DFT results

Task: estimate the rev-vdW-DF2 result for Pd adatom on free-standing 1L 1H-TaS2 with one top-face S atom exchanged for O (remark: the same calculation in r2SCAN+rVV10 missed its lab check).
Answer: binding energy (at its deepest site, against the free atom, positive if bound) 3.12 eV, energy relative to the free atom (at the transition state for passing through) -0.33 eV, energy relative to bulk Pd (at its deepest site) 0.90 eV, energy relative to bulk Pd (at the transition state for passing through) 3.70 eV, energy relative to an adatom on the pristine sheet (at its deepest site) 0.01 eV and energy relative to an adatom on the pristine sheet (at the transition state for passing through) 2.81 eV